DFT results

At the DFT-r2SCAN level, the (40-3) surface plane of AgLa2OP2 (space group C2/m, monoclinic) (outermost layer P, subsurface O) shows a shift of the outer P atoms toward the vacuum, relative to the slab midplane of -0.15 Å.